{"formula": "yttrium platinum silicide (YPtSi)", "sg": "Pnma", "case": "neutral platinum-on-silicon antisite defect, vs. pure elements, 24 atoms/cell", "xc": "SOGGA", "energy of formation [eV]": 0.79}
{"formula": "Mg2Cd5ZnS8", "sg": "Cm", "case": "neutral Mg interstitial, 32-atom cell, from the pure elements", "xc": "GGA-PBEsol", "energy of formation [eV]": 1.46}
{"formula": "palladium silver germanide (Pd6Ag2Ge)", "sg": "P-62m", "case": "neutral silver-on-palladium antisite defect (13-fold site), vs. pure elements, 27 atoms/cell", "xc": "HSE", "remark": "doubtful: it includes the strain energy of another functional's geometry", "energy of formation [eV]": 0.11}
{"formula": "RbTbS2", "sg": "R-3m", "case": "neutral Tb vacancy, 28-atom cell, from the pure elements", "xc": "MACE-MPA-0 (machine-learned potential)", "energy of formation [eV]": 9.09}
{"formula": "titanium hafnium niobium carbide (TiHf2NbC4)", "sg": "P2/m", "case": "neutral vacancy on the hafnium sublattice (site 2 of 2), vs. pure elements, 32 atoms/cell", "xc": "r2SCAN+SOC", "remark": "doubtful: it includes the strain energy of another functional's geometry", "energy of formation [eV]": 7.69}
{"formula": "Zn4Cd3S4Se3", "sg": "R3m", "case": "neutral vacancy on the cadmium sublattice (site 3 of 3), vs. pure elements, 42 atoms/cell", "xc": "MACE-MPA-0 (machine-learned potential)", "energy of formation [eV]": 2.71}
{"formula": "Pb6SSe3Te2", "sg": "C2/m", "case": "neutral selenium-on-lead antisite defect (site 2 of 2), vs. pure elements, 36 atoms/cell", "xc": "vdW-DF3-opt2", "remark": "doubtful: it includes the strain energy of another functional's geometry", "energy of formation [eV]": 1.86}
{"formula": "Sc4PdGa3 intermetallic", "sg": "Pmm2", "case": "neutral vacancy on the gallium sublattice (site 1 of 3), vs. pure elements, 32 atoms/cell", "xc": "r²SCAN", "energy of formation [eV]": 2.12}
{"formula": "Ge2Si", "sg": "Cm", "case": "neutral vacancy on the germanium sublattice (site 1 of 8), supercell of 72 atoms, under germanium-rich conditions", "xc": "PET-OMat-S (machine-learned potential)", "remark": "doubtful: a label or description may not fit the structure that was computed", "energy of formation [eV]": 2.75}
{"formula": "AlGa5P2As4", "sg": "Pmm2", "case": "neutral arsenic-on-gallium antisite defect (site 4 of 5), vs. pure elements, 24 atoms/cell", "xc": "GGA-PBEsol", "energy of formation [eV]": 2.14}
{"formula": "ordered YTa0.5Nb0.5Si", "sg": "P-4m2", "case": "neutral vacancy on the yttrium sublattice, vs. pure elements, 24 atoms/cell", "xc": "r²SCAN", "energy of formation [eV]": 3.35}
{"formula": "calcium magnesium platinum phosphide (Ca2MgPt7P3)", "sg": "I-4m2", "case": "neutral vacancy on the platinum sublattice (site 4 of 4), vs. pure elements, 26 atoms/cell", "xc": "HSE", "remark": "doubtful: it includes the strain energy of another functional's geometry", "energy of formation [eV]": 2.22}
{"formula": "HfPdGe", "sg": "P63mc", "case": "neutral Pd-on-Ge antisite, 36-atom cell, from the pure elements", "xc": "PET-OMat-S (machine-learned potential)", "energy of formation [eV]": 0.98}
{"formula": "ordered AlTeCl0.5I0.5", "sg": "Cm", "case": "neutral vacancy on the chlorine sublattice, vs. pure elements, 36 atoms/cell", "xc": "MS0", "remark": "doubtful: it includes the strain energy of another functional's geometry", "energy of formation [eV]": 3.30}
{"formula": "Fe2Pt3Ni3 intermetallic", "sg": "F222", "case": "neutral vacancy on the platinum sublattice (next to 4 Fe, 6 Ni and 2 Pt), vs. pure elements, 32 atoms/cell", "xc": "vdW-DF2", "remark": "doubtful: it includes the strain energy of another functional's geometry", "energy of formation [eV]": 0.31}
{"formula": "InSnBi", "sg": "P3m1", "case": "neutral Bi vacancy, 27-atom cell, from the pure elements", "xc": "LDA", "remark": "doubtful: it includes the strain energy of another functional's geometry", "energy of formation [eV]": 0.09}
{"formula": "Zn6SeTe5", "sg": "Pm", "case": "neutral zinc-on-tellurium antisite defect (site 2 of 5), vs. pure elements, 24 atoms/cell", "xc": "optPBE-vdW", "remark": "doubtful: it includes the strain energy of another functional's geometry", "energy of formation [eV]": 2.67}
{"formula": "AlB2-type HfB2", "sg": "P6/mmm", "case": "neutral O interstitial, 24-atom cell, Hf-rich", "xc": "LDA", "remark": "doubtful: it includes the strain energy of another functional's geometry", "energy of formation [eV]": 1.10}
{"formula": "Sr2Nb2O7 (strontium pyroniobate)", "sg": "C2/m", "case": "neutral vacancy on the strontium sublattice, vs. pure elements, 33 atoms/cell", "xc": "r2SCAN+D3(BJ)", "energy of formation [eV]": 11.23}
{"formula": "tantalum molybdenum nitride (Ta5MoN6)", "sg": "P-6", "case": "neutral vacancy on the nitrogen sublattice, vs. pure elements, 36 atoms/cell", "xc": "r2SCAN+D3(BJ)", "energy of formation [eV]": 2.76}
{"formula": "La6As3TeSe2", "sg": "P-1", "case": "neutral vacancy on the arsenic sublattice (site 2 of 2), vs. pure elements, 36 atoms/cell", "xc": "r²SCAN", "energy of formation [eV]": 4.57}
{"formula": "potassium thallium gold telluride (KTlAu2Te2)", "sg": "P-3m1", "case": "neutral vacancy on the thallium sublattice, vs. pure elements, 24 atoms/cell", "xc": "HSE", "remark": "doubtful: it includes the strain energy of another functional's geometry", "energy of formation [eV]": 0.86}
{"formula": "BaSrPd2Ga2", "sg": "P-3m1", "case": "neutral Ba interstitial, 24-atom cell, from the pure elements", "xc": "PET-OMAD-S (machine-learned potential)", "energy of formation [eV]": 2.00}
{"formula": "Ga2Se3 (gallium(III) selenide)", "sg": "C2/m", "case": "neutral vacancy on the selenium sublattice (site 3 of 3), supercell of 30 atoms, under gallium-rich conditions", "xc": "HSE06+D3(BJ)", "remark": "doubtful: it includes the strain energy of another functional's geometry", "energy of formation [eV]": 0.67}
{"formula": "Ba4Zn3", "sg": "R-3m", "case": "neutral Zn vacancy (8-fold site), 28-atom cell, Zn-rich", "xc": "r²SCAN", "energy of formation [eV]": 0.58}
{"formula": "pyrite-type platinum diphosphide", "case": "neutral vacancy on the phosphorus sublattice, supercell of 24 atoms, under phosphorus-rich conditions", "xc": "PET-OMat-S+D3(BJ) (machine-learned potential)", "energy of formation [eV]": 3.69}
{"formula": "copper manganese telluride (CuMnTe2)", "sg": "P-4m2", "case": "neutral manganese-on-tellurium antisite defect, vs. pure elements, 32 atoms/cell", "xc": "GGA-PBEsol", "energy of formation [eV]": 2.82}
{"formula": "NiAu2Zn intermetallic", "sg": "P4/mmm", "case": "neutral gold-on-nickel antisite defect, vs. pure elements, 32 atoms/cell", "xc": "HSE", "remark": "doubtful: it includes the strain energy of another functional's geometry", "energy of formation [eV]": -0.01}
{"formula": "ordered Mg0.8Zn0.2Rh", "sg": "P4/mmm", "case": "neutral vacancy on the magnesium sublattice (8-fold site), vs. pure elements, 40 atoms/cell", "xc": "HSE", "remark": "doubtful: it includes the strain energy of another functional's geometry", "energy of formation [eV]": 3.77}
{"formula": "yttrium scandium antimonide (Y5Sc3Sb8)", "sg": "R-3m", "case": "neutral scandium-on-yttrium antisite defect (site 2 of 3), vs. pure elements, 32 atoms/cell", "xc": "GGA-PBEsol", "energy of formation [eV]": 0.37}
{"formula": "YAgAl intermetallic", "sg": "P31m", "case": "neutral vacancy on the yttrium sublattice, vs. pure elements, 54 atoms/cell", "xc": "r²SCAN", "energy of formation [eV]": 2.93}
{"formula": "MgLaScIn", "sg": "F-43m", "case": "neutral O interstitial, 32-atom cell, from the pure elements", "xc": "HSE", "remark": "doubtful: it includes the strain energy of another functional's geometry", "energy of formation [eV]": -4.46}